{"compound": "Ti5Mn3In", "space_group": "Imm2", "method": "PBEsol", "mass density [g/cm³]": 6.598, "average nearest-neighbor distance ⟨d_NN⟩ [Å]": 2.471, "lattice constant a [Å]": 3.038, "b-axis lattice constant [Å]": 9.008, "length of lattice vector c [Å]": 9.545, "average bond length from Ti to its 12 closest atoms [Å]": 2.793}